Sr3TaVO8 in R3m by SevenNet-0 (machine-learned potential) (remark: without LO-TO splitting) => highest Γ-point phonon frequency 886 cm-1
As$_2$Ga$_2$InSb in Imm2 by HSE06 => electron effective mass m* 0.03 m₀